triclinic C₆H₂₀CuMnO₁₆ (P1̄) by r2SCAN+U+rVV10 -> magnetisation 0.13 T
rhombohedral Cr₃Sn₂V₃ (R32) by r²SCAN -> magnetisation 0.040 T, spin polarisation at Fermi level -23 %